- U₈TiMo₂Ru in Pmmm, orthorhombic, (112) face: LDA surface energy γ 2.47 J m-2
- SrMoO3 in Pm-3m: LDA net magnetization 0.00 Bohr magnetons per atom
- NdCrBeB₃ in Cmmm, orthorhombic: r2SCAN (remark: 4f moments left out) net magnetization 0.00 Bohr magnetons per atom
- LiRh₂Ga₃ in P-3m1, trigonal: PBEsol net magnetization 0.00 Bohr magnetons per atom